Calculated properties

Q: What does DFT-r2SCAN give for the point defect Al_{Pt}× (10-fold site) in Al6Pt4Ca [P-6m2] (66 atoms per supercell)?
A: The mean density of states in a window of roughly ±0.4 eV centred on EF is 0.327 states/eV per atom.

Q: What does DFT-PBEsol give for the point defect Va_{Pd}× in AlPd6Ba2B [C2/m] (30 atoms per supercell) (remark: doubtful: it relaxed to a cell whose proportions differ from the given one's by over 8%)?
A: The mean density of states in a window of roughly ±0.4 eV centred on EF is 0.392 states/eV per atom.

Task: estimate the r²SCAN+SOC result for Zr2Si [I4/mcm].
Answer: mean density of states in a window of roughly ±0.4 eV centred on EF 0.522 states/eV per atom

Q: What does HSE12s give for Sc8As3PTe3 [R-3m]?
A: The mean density of states in a window of roughly ±0.4 eV centred on EF is 0.434 states/eV per atom.

Q: What does DFT-HSE06 give for Al2Mo3W3 [R32]?
A: The mean density of states in a window of roughly ±0.4 eV centred on EF is 0.327 states/eV per atom.

Task: estimate the DFT-PBEsol result for a neutral Zr vacancy (next to 12 Zr) in YZr11 [P6/mmm] (36-atom cell).
Answer: mean density of states in a window of roughly ±0.4 eV centred on EF 1.275 states/eV per atom

Task: estimate the r²SCAN+rVV10 result for Cl substituting for O in RuO3 [P6322] (1 in 18).
Answer: mean density of states in a window of roughly ±0.4 eV centred on EF 0.489 states/eV per atom

Q: What does WC give for Ru substituting for Al in B2 RhAl [Pm-3m] (6.25% Ru)?
A: The mean density of states in a window of roughly ±0.4 eV centred on EF is 0.466 states/eV per atom and the degree of spin polarisation around EF is -10.24 %.

Q: What does DFT-r2SCAN give for TaNbGe2Sb2 [P4mm]?
A: The mean density of states in a window of roughly ±0.4 eV centred on EF is 0.246 states/eV per atom.

Task: estimate the DFT-HSE06 result for Ni2Cu2ScLa [P-3m1].
Answer: mean density of states in a window of roughly ±0.4 eV centred on EF 0.417 states/eV per atom

Q: What does DFT (LDA) give for Pb6AgBa [P4/mmm]?
A: The mean density of states in a window of roughly ±0.4 eV centred on EF is 0.401 states/eV per atom.

Q: What does DFT-r2SCAN give for Al3Ti2 [P4/m]?
A: The mean density of states in a window of roughly ±0.4 eV centred on EF is 0.562 states/eV per atom.

Task: estimate the DFT-PBEsol result for Si7C [Cm] (remark: doubtful: it relaxed to a cell whose proportions differ from the given one's by over 8%).
Answer: mean density of states in a window of roughly ±0.4 eV centred on EF 0.109 states/eV per atom

Q: What does DFT-r2SCAN give for the point defect K_{Ta} in WC-type TaN (site fraction 1/18)?
A: The mean density of states in a window of roughly ±0.4 eV centred on EF is 0.247 states/eV per atom.

Q: What does r²SCAN+D3(BJ)-ATM give for the point defect Al_{Ag}× (site 3 of 3) in AlAg5 [P4/mmm] (24 atoms per supercell)?
A: The mean density of states in a window of roughly ±0.4 eV centred on EF is 0.244 states/eV per atom.

Task: estimate the TASK result for Al4GaPt [I4_1/amd].
Answer: mean density of states in a window of roughly ±0.4 eV centred on EF 0.203 states/eV per atom